Task: estimate the B2GP-PLYP-D3(BJ)//ωB97X-D3(BJ) result for gaseous AlH(OSiH3) (name: hydrido(siloxo)aluminium) (remark: not checked against measurements).
Answer: vertical ionization energy 7.90 eV, adiabatic ionization energy 6.94 eV, vertical electron affinity 0.81 eV, adiabatic electron affinity 1.20 eV and anion vertical detachment energy 1.73 eV

Task: estimate the CCSD(T)//ωB97X-D3(BJ) result for gaseous GeFCl (name: chlorofluorogermylene).
Answer: vertical ionization energy 11.09 eV

Task: estimate the ωB97M-V//ωB97X-D3(BJ) result for gaseous WBr5 (name: tungsten pentabromide) (remark: not checked against measurements; unsure, as CCSD(T) disagrees).
Answer: vertical ionization energy 8.65 eV

Task: estimate the ωB97M-V//ωB97X-D3(BJ) result for gaseous Ga(C5Me5)Me (name: methyl(pentamethylcyclopentadienyl)gallium) (remark: not checked against measurements).
Answer: vertical ionization energy 5.93 eV, adiabatic ionization energy 4.83 eV, vertical electron affinity 0.57 eV, adiabatic electron affinity (the anion is rearranged) 1.47 eV and anion vertical detachment energy (the anion is rearranged) 2.27 eV

Q: What does CCSD(T)//ωB97X-D3(BJ) give for gaseous WH3 (name: tungsten trihydride) (remark: not checked against measurements)?
A: The vertical ionization energy is 8.67 eV, the vertical electron affinity is 0.49 eV, the adiabatic electron affinity is 0.94 eV and the anion vertical detachment energy is 1.51 eV.

Q: What does B2GP-PLYP-D3(BJ)//ωB97X-D3(BJ) give for gaseous OsMe3 (name: trimethylosmium) (remark: not checked against measurements)?
A: The vertical ionization energy is 7.24 eV, the adiabatic ionization energy is 7.12 eV, the vertical electron affinity is 0.82 eV, the adiabatic electron affinity is 0.88 eV and the anion vertical detachment energy is 0.87 eV.

Task: estimate the ωB97M-V//ωB97X-D3(BJ) result for gaseous GaBr3(OMe2) (name: tribromo(dimethyl ether)gallium) (remark: not checked against measurements).
Answer: vertical ionization energy 10.18 eV, adiabatic ionization energy 9.43 eV, adiabatic electron affinity (the anion is in loosely held pieces) 1.31 eV and anion vertical detachment energy (the anion is in loosely held pieces) 3.40 eV

Task: estimate the B2GP-PLYP-D3(BJ)//ωB97X-D3(BJ) result for gaseous SiHMeCl2 (name: dichloro(methyl)silane) (remark: not checked against measurements).
Answer: vertical ionization energy 11.17 eV and adiabatic ionization energy 10.53 eV

Q: What does B2GP-PLYP-D3(BJ)//ωB97X-D3(BJ) give for gaseous HfCl(NMe2) (name: chloro(dimethylamido)hafnium) (remark: not checked against measurements; the spin-orbit correction may lower a closed shell slightly too much)?
A: The vertical ionization energy is 6.76 eV, the adiabatic ionization energy is 6.48 eV, the vertical electron affinity is 0.40 eV and the adiabatic electron affinity is 0.56 eV.

Q: What does PBE0-D3(BJ)//ωB97X-D3(BJ) give for gaseous GaH3(CO) (name: carbonyltrihydridogallium) (remark: not checked against measurements)?
A: The vertical ionization energy is 10.62 eV, the adiabatic ionization energy is 9.66 eV, the adiabatic electron affinity is 0.73 eV and the anion vertical detachment energy is 1.66 eV.

Task: estimate the ωB97M-V//ωB97X-D3(BJ) result for gaseous SeH(NH2) (name: amidohydridoselenium) (remark: not checked against measurements).
Answer: vertical ionization energy 9.29 eV, adiabatic ionization energy 8.38 eV, adiabatic electron affinity (the anion is in loosely held pieces) 0.13 eV and anion vertical detachment energy (the anion is in loosely held pieces) 2.49 eV

Q: What does ωB97M-V//ωB97X-D3(BJ) give for gaseous BBrI (name: bromoiodoboron) (remark: not checked against measurements)?
A: The vertical ionization energy is 8.03 eV, the vertical electron affinity is 1.00 eV, the adiabatic electron affinity is 1.84 eV and the anion vertical detachment energy is 2.68 eV.

Task: estimate the r²SCAN-D4//ωB97X-D3(BJ) result for gaseous InMe(PH3) (name: methyl(phosphine)indium) (remark: not checked against measurements).
Answer: vertical ionization energy 6.98 eV and adiabatic ionization energy 6.66 eV

Q: What does r²SCAN-D4//ωB97X-D3(BJ) give for gaseous Mg(SiH3)2 (name: bis(silyl)magnesium) (remark: not checked against measurements)?
A: The vertical ionization energy is 8.23 eV, the adiabatic ionization energy is 7.77 eV, the vertical electron affinity is 0.31 eV, the adiabatic electron affinity is 0.94 eV and the anion vertical detachment energy is 1.49 eV.

Task: estimate the r²SCAN-D4//ωB97X-D3(BJ) result for gaseous TiF4(AsH3) (name: (arsine)tetrafluorotitanium) (remark: not checked against measurements).
Answer: vertical ionization energy 10.87 eV, adiabatic ionization energy (the cation is in loosely held pieces) 9.48 eV, vertical electron affinity 0.46 eV, adiabatic electron affinity 1.20 eV and anion vertical detachment energy 2.19 eV

Q: What does PBE0-D3(BJ)//ωB97X-D3(BJ) give for gaseous Mo(NtBu)(OH)2 (name: (tert-butylimido)dihydroxomolybdenum) (remark: not checked against measurements; a ground state's spin is unsure)?
A: The vertical ionization energy is 6.68 eV, the adiabatic ionization energy is 6.54 eV, the vertical electron affinity is 0.25 eV and the adiabatic electron affinity is 0.93 eV.

Q: What does PBE0-D3(BJ)//ωB97X-D3(BJ) give for gaseous AlClBr2 (name: dibromochloroaluminium)?
A: The vertical ionization energy is 10.65 eV and the adiabatic ionization energy is 10.36 eV.

Task: estimate the CCSD(T)//ωB97X-D3(BJ) result for gaseous RhMe (name: methylrhodium) (remark: not checked against measurements; a ground state's spin is unsure; spin-contaminated).
Answer: vertical ionization energy 7.94 eV, adiabatic ionization energy 7.86 eV, vertical electron affinity 0.94 eV and adiabatic electron affinity 0.97 eV

Task: estimate the r²SCAN-D4//ωB97X-D3(BJ) result for gaseous GaMe2(NEtMe) (name: (ethylmethylamido)dimethylgallium) (remark: this method's mean absolute error is over its lab check's limit).
Answer: vertical ionization energy 7.60 eV

Task: estimate the B2GP-PLYP-D3(BJ)//ωB97X-D3(BJ) result for gaseous NbCl5(CO) (name: carbonylpentachloroniobium) (remark: not checked against measurements).
Answer: vertical ionization energy 10.75 eV, adiabatic ionization energy 9.94 eV, vertical electron affinity 2.66 eV, adiabatic electron affinity 3.13 eV and anion vertical detachment energy 3.41 eV

Task: estimate the ωB97M-V//ωB97X-D3(BJ) result for gaseous IrCp(C2Me2) (name: (2-butyne)(cyclopentadienyl)iridium) (remark: not checked against measurements).
Answer: vertical ionization energy 7.54 eV, adiabatic ionization energy 7.18 eV, adiabatic electron affinity 0.01 eV and anion vertical detachment energy 0.23 eV

Q: What does r²SCAN-D4//ωB97X-D3(BJ) give for gaseous WO2(NH2)2 (name: diamidodioxotungsten) (remark: not checked against measurements)?
A: The vertical ionization energy is 9.57 eV, the adiabatic ionization energy is 9.60 eV, the adiabatic electron affinity is 0.50 eV and the anion vertical detachment energy is 1.92 eV.

Task: estimate the CCSD(T)//ωB97X-D3(BJ) result for gaseous MoCl3(NH2) (name: amidotrichloromolybdenum) (remark: not checked against measurements).
Answer: vertical ionization energy 8.20 eV, adiabatic ionization energy 7.97 eV, adiabatic electron affinity 2.45 eV and anion vertical detachment energy 3.30 eV

Task: estimate the r²SCAN-D4//ωB97X-D3(BJ) result for gaseous PbCl (name: lead monochloride) (remark: not checked against measurements).
Answer: vertical ionization energy 7.54 eV, adiabatic ionization energy 7.48 eV, vertical electron affinity 1.16 eV, adiabatic electron affinity 1.32 eV and anion vertical detachment energy 1.38 eV

Q: What does r²SCAN-D4//ωB97X-D3(BJ) give for gaseous BeBr2 (name: beryllium dibromide) (remark: not checked against measurements)?
A: The vertical ionization energy is 10.64 eV, the adiabatic ionization energy is 10.68 eV, the adiabatic electron affinity is 0.60 eV and the anion vertical detachment energy is 1.62 eV.

Task: estimate the r²SCAN-D4//ωB97X-D3(BJ) result for gaseous Ru(C6H6)2 (name: bis(benzene)ruthenium) (remark: not checked against measurements).
Answer: vertical ionization energy 6.34 eV and adiabatic ionization energy 5.46 eV

Task: estimate the B2GP-PLYP-D3(BJ)//ωB97X-D3(BJ) result for gaseous Pt(MeCp)Me2 (name: dimethyl(methylcyclopentadienyl)platinum) (remark: not checked against measurements).
Answer: vertical ionization energy 6.73 eV, adiabatic ionization energy 6.53 eV, vertical electron affinity 1.17 eV, adiabatic electron affinity 1.63 eV and anion vertical detachment energy 2.26 eV

Task: estimate the PBE0-D3(BJ)//ωB97X-D3(BJ) result for gaseous GaMe2(OEt) (name: ethoxodimethylgallium) (remark: not checked against measurements).
Answer: vertical ionization energy 9.29 eV and adiabatic ionization energy 8.48 eV

Task: estimate the r²SCAN-D4//ωB97X-D3(BJ) result for gaseous ScBr (name: scandium monobromide) (remark: not checked against measurements; a ground state's spin is unsure).
Answer: vertical ionization energy 6.58 eV, adiabatic ionization energy 6.54 eV, vertical electron affinity 0.98 eV and adiabatic electron affinity 1.02 eV

Task: estimate the B2GP-PLYP-D3(BJ)//ωB97X-D3(BJ) result for gaseous BH2(OH) (name: hydroxyborane) (remark: not checked against measurements).
Answer: vertical ionization energy 11.96 eV and adiabatic ionization energy 10.95 eV

Task: estimate the ωB97M-V//ωB97X-D3(BJ) result for gaseous GeMe3(NHMe) (name: trimethyl(methylamino)germane) (remark: not checked against measurements).
Answer: vertical ionization energy 8.36 eV and adiabatic ionization energy 7.69 eV

Task: estimate the r²SCAN-D4//ωB97X-D3(BJ) result for gaseous GeCl3(dmae) (name: trichloro(2-dimethylaminoethoxy)germane) (remark: not checked against measurements).
Answer: vertical ionization energy 9.45 eV, adiabatic ionization energy (the cation is rearranged) 7.54 eV, adiabatic electron affinity (the anion is rearranged) 1.67 eV and anion vertical detachment energy (the anion is rearranged) 2.95 eV